Computed values

## AuZr2 in I4/mmm, no. 139, (001)-oriented surface, thickness t = 17.1 Å
SevenNet-l3i5 (machine-learned potential) results
surface formation energy: 1.7 J/m2

## CHfNNb in R3m, no. 160, (11-20)-oriented surface, thickness t = 6.4 Å
PBE results
surface formation energy: 2.9 J/m2